crystal; symmetry; system; theory; result
Pb₂S; P4/nmm; -; r2SCAN+rVV10; "ρ 8.71 g/cm³; signed distance to the hull of all other phases (positive above) 203 meV/atom; cohesion energy 3.34 eV/atom; electronic DOS g(E_F) 0.31 per eV per atom"
SnO; Pbca; -; r2SCAN+rVV10; magnetic moment 0.00 μB/atom
NiAs-type MgS; -; -; DFT (r2SCAN); "modulus of rigidity (G) 49 GPa; E 121 GPa"
Ca₂SiAs₄S₁₀; P1̄; no spin; DFT (r2SCAN); "ρ 2.81 g/cm³; cohesion energy 3.69 eV/atom"
Sb₂Si₃S₆; P1̄; -; an optimally tuned hybrid with spin-orbit coupling; computed energy band gap 1.66 eV
HfNiAs₂; P6₃/mmc; -; r2SCAN+rVV10; "ρ 9.65 g/cm³; signed distance to the hull of all other phases (positive above) 26 meV/atom; cohesion energy 5.17 eV/atom; electronic DOS g(E_F) 0.32 per eV per atom"
WFe₂B₄; Immm; -; DFT (r2SCAN); "ρ 9.61 g/cm³; signed distance to the hull of all other phases (positive above) 58 meV/atom; cohesion energy 6.25 eV/atom; electronic DOS g(E_F) 0.30 per eV per atom"
Y2MgSe4; C2/m; (10-3) surface; r2SCAN+rVV10; ionization potential (IP) 6.18 eV
WMn2Al2Si4; I4/mmm; -; DFT (r2SCAN); "ρ 6.78 g/cm³; signed distance to the hull of all other phases (positive above) 40 meV/atom; cohesion energy 4.75 eV/atom; electronic DOS g(E_F) 0.13 per eV per atom"
FeP3N6; P-1; -; r2SCAN+rVV10; "maximum on-site magnetic moment 3.61 μ_B; magnetisation μ_0M 0.00 T; ferromagnetic stabilization energy relative to the lowest competing magnetic order -61 meV per magnetic atom"
Na₄RuO₄; I4/m; -; DFT (r2SCAN); computed minimum direct band gap 0.60 eV
Zr2NiGe2; C2/m; -; DFT (r2SCAN); "modulus of rigidity (G) 83 GPa; E 210 GPa"